amorphous InGaZnO4, O atom (bonded to 3 In and 1 Ga; to 3 In without the defect; 2.81 Å from the defect) at interstitial H (charge +1; as a hydroxyl; nearest metals In at 2.5 Å, In at 2.7 Å, In at 2.7 Å, Ga at 2.7 Å and Ga at 2.8 Å); LAK on r2SCAN geometries (remark: such values missed their lab check; a learned potential made the glass); electric quadrupole coupling constant C_Q of the O-17 nucleus: 2.81 MHz